First-principles data

[HSE06] Ba2SrSTeSe (Pm) (remark: doubtful: it includes the strain energy of another functional's geometry): formation energy referenced to the P2/m phases of Ba3STeSe and Sr3STeSe = 6.537 meV/atom